{"formula": "Sr2PtZn3Sn4", "sg": "P-4m2, no. 115", "xc": "r2SCAN meta-GGA", "average net Bader charge per Sr atom [e]": 1.41, "average net Bader charge per Pt atom [e]": -1.24, "average net Bader charge per Zn atom [e]": -0.15, "average net Bader charge per Sn atom [e]": -0.28}
{"formula": "Ba5PtAg2O", "sg": "Cmc2_1, no. 36", "xc": "r2SCAN meta-GGA", "average net Bader charge per Ba atom [e]": 1.17, "average net Bader charge per Pt atom [e]": -1.70, "average net Bader charge per Ag atom [e]": -1.34, "average net Bader charge per O atom [e]": -1.46}
{"formula": "LaYRu", "sg": "P-62m", "xc": "r2SCAN meta-GGA", "average net Bader charge per La atom [e]": 1.07, "average net Bader charge per Y atom [e]": 1.27, "average net Bader charge per Ru atom [e]": -2.34}
{"formula": "C13H19NO2", "sg": "Cc, no. 9", "xc": "r2SCAN+rVV10", "average net Bader charge per C atom [e]": 0.14, "average net Bader charge per H atom [e]": 0.09, "average net Bader charge per O atom [e]": -1.22, "average net Bader charge per N atom [e]": -1.06}
{"formula": "Ca2GaBi4", "sg": "I4/mmm", "xc": "r2SCAN+rVV10", "average net Bader charge per Ca atom [e]": 1.38, "average net Bader charge per Ga atom [e]": -0.18, "average net Bader charge per Bi atom [e]": -0.65}
{"formula": "MgAg2Al", "sg": "P4/mmm, no. 123", "xc": "r2SCAN meta-GGA", "average net Bader charge per Mg atom [e]": 1.57, "average net Bader charge per Ag atom [e]": -1.35, "average net Bader charge per Al atom [e]": 1.13}
{"formula": "Ca2GaBiP", "sg": "P21/m", "xc": "r2SCAN+rVV10", "average net Bader charge per Ca atom [e]": 1.42, "average net Bader charge per Ga atom [e]": -0.13, "average net Bader charge per Bi atom [e]": -1.02, "average net Bader charge per P atom [e]": -1.68}
{"formula": "MgSn", "sg": "Pmmn, no. 59", "xc": "r2SCAN meta-GGA", "average net Bader charge per Mg atom [e]": 1.49, "average net Bader charge per Sn atom [e]": -1.49}
{"formula": "Ca3NiCu2Al6", "sg": "R-3m, no. 166", "xc": "r2SCAN meta-GGA", "average net Bader charge per Ca atom [e]": 1.30, "average net Bader charge per Ni atom [e]": -1.45, "average net Bader charge per Cu atom [e]": -1.62, "average net Bader charge per Al atom [e]": 0.13}
{"formula": "C26H22CuN8O12", "sg": "P-1, no. 2", "xc": "r2SCAN+rVV10", "average net Bader charge per Cu atom [e]": 1.19, "average net Bader charge per C atom [e]": 0.70, "average net Bader charge per O atom [e]": -1.25, "average net Bader charge per N atom [e]": -1.32, "average net Bader charge per H atom [e]": 0.28}
{"formula": "Cs3Tm3PuS8", "sg": "R-3m, no. 166", "xc": "r2SCAN+rVV10", "average net Bader charge per Cs atom [e]": 0.81, "average net Bader charge per Tm atom [e]": 1.98, "average net Bader charge per Pu atom [e]": 1.97, "average net Bader charge per S atom [e]": -1.29}
{"formula": "LaAuIn6", "sg": "P4/mmm, no. 123", "xc": "r2SCAN meta-GGA", "average net Bader charge per La atom [e]": 1.47, "average net Bader charge per Au atom [e]": -1.05, "average net Bader charge per In atom [e]": -0.07}
{"formula": "Y3Rh7Ge4", "sg": "C2/m", "xc": "r2SCAN meta-GGA", "average net Bader charge per Y atom [e]": 1.75, "average net Bader charge per Rh atom [e]": -0.72, "average net Bader charge per Ge atom [e]": -0.06}
{"formula": "Sr4Ti3TaO12", "sg": "Im-3m, no. 229", "xc": "r2SCAN+U", "average net Bader charge per Sr atom [e]": 1.63, "average net Bader charge per Ti atom [e]": 2.30, "average net Bader charge per Ta atom [e]": 2.92, "average net Bader charge per O atom [e]": -1.36}
{"formula": "PuI2", "sg": "P6_3mc, no. 186", "xc": "r2SCAN+rVV10", "average net Bader charge per Pu atom [e]": 1.38, "average net Bader charge per I atom [e]": -0.69}
{"formula": "Ca2La2Rh", "sg": "P4/mmm, no. 123", "xc": "r2SCAN meta-GGA", "average net Bader charge per Ca atom [e]": 0.71, "average net Bader charge per La atom [e]": 0.53, "average net Bader charge per Rh atom [e]": -2.47}
{"formula": "CsIn3", "sg": "I-4m2, no. 119", "xc": "r2SCAN meta-GGA", "average net Bader charge per Cs atom [e]": 0.70, "average net Bader charge per In atom [e]": -0.23}
{"formula": "Ca3Zn4Ge4", "sg": "Immm, no. 71", "xc": "r2SCAN meta-GGA", "average net Bader charge per Ca atom [e]": 1.41, "average net Bader charge per Zn atom [e]": -0.07, "average net Bader charge per Ge atom [e]": -0.99}
{"formula": "PaPt6In", "sg": "P4/mmm, no. 123", "xc": "r2SCAN meta-GGA", "average net Bader charge per Pa atom [e]": 1.96, "average net Bader charge per Pt atom [e]": -0.51, "average net Bader charge per In atom [e]": 1.08}
{"formula": "Ba3YSb2O9", "sg": "P-3m1", "xc": "r2SCAN meta-GGA", "average net Bader charge per Ba atom [e]": 1.59, "average net Bader charge per Y atom [e]": 2.22, "average net Bader charge per Sb atom [e]": 2.71, "average net Bader charge per O atom [e]": -1.38}
{"formula": "Ca2Al3O6F", "sg": "P-1, no. 2", "xc": "r2SCAN meta-GGA", "average net Bader charge per Ca atom [e]": 1.66, "average net Bader charge per Al atom [e]": 2.56, "average net Bader charge per O atom [e]": -1.69, "average net Bader charge per F atom [e]": -0.85}
{"formula": "EuSnF7", "sg": "P2_1/c, no. 14", "xc": "r2SCAN meta-GGA", "average net Bader charge per Eu atom [e]": 2.39, "average net Bader charge per Sn atom [e]": 2.88, "average net Bader charge per F atom [e]": -0.75}
{"formula": "NaLi2Bi3S6", "sg": "C2/m, no. 12", "xc": "r2SCAN meta-GGA", "average net Bader charge per Na atom [e]": 0.86, "average net Bader charge per Li atom [e]": 0.91, "average net Bader charge per Bi atom [e]": 1.37, "average net Bader charge per S atom [e]": -1.13}
{"formula": "Gd3Si2S8Br", "sg": "C2/c, no. 15", "xc": "r2SCAN meta-GGA", "average net Bader charge per Gd atom [e]": 2.00, "average net Bader charge per Si atom [e]": 2.73, "average net Bader charge per S atom [e]": -1.35, "average net Bader charge per Br atom [e]": -0.68}
{"formula": "Pd4GeSi3", "sg": "Pm", "xc": "r2SCAN meta-GGA", "average net Bader charge per Pd atom [e]": -0.55, "average net Bader charge per Ge atom [e]": 0.34, "average net Bader charge per Si atom [e]": 0.62}
{"formula": "Zn4InSn", "sg": "F-43m, no. 216", "xc": "r2SCAN meta-GGA", "average net Bader charge per Zn atom [e]": -0.04, "average net Bader charge per In atom [e]": 0.16, "average net Bader charge per Sn atom [e]": 0.00}
{"formula": "LiMgF3", "sg": "R3c, no. 161", "xc": "r2SCAN meta-GGA", "average net Bader charge per Li atom [e]": 0.92, "average net Bader charge per Mg atom [e]": 1.79, "average net Bader charge per F atom [e]": -0.90}
{"formula": "Na3La2PuS6", "sg": "C2/m, no. 12", "xc": "r2SCAN+rVV10", "average net Bader charge per Na atom [e]": 0.86, "average net Bader charge per La atom [e]": 1.90, "average net Bader charge per Pu atom [e]": 1.83, "average net Bader charge per S atom [e]": -1.37}
{"formula": "KTl2VS4", "sg": "Pmn2_1, no. 31", "xc": "r2SCAN+rVV10", "average net Bader charge per K atom [e]": 0.83, "average net Bader charge per Tl atom [e]": 0.61, "average net Bader charge per V atom [e]": 1.62, "average net Bader charge per S atom [e]": -0.92}
{"formula": "Cs3Bi2P3S12", "sg": "P2_1/c, no. 14", "xc": "r2SCAN+rVV10", "average net Bader charge per Cs atom [e]": 0.84, "average net Bader charge per Bi atom [e]": 1.42, "average net Bader charge per P atom [e]": 1.63, "average net Bader charge per S atom [e]": -0.85}
{"formula": "Hg2In2ZrCl6", "sg": "C2/m", "xc": "r2SCAN+rVV10", "average net Bader charge per Hg atom [e]": 0.03, "average net Bader charge per In atom [e]": 0.79, "average net Bader charge per Zr atom [e]": 2.42, "average net Bader charge per Cl atom [e]": -0.68}
{"formula": "Ru3B", "sg": "Cmcm, no. 63", "xc": "r2SCAN meta-GGA", "average net Bader charge per Ru atom [e]": 0.03, "average net Bader charge per B atom [e]": -0.08}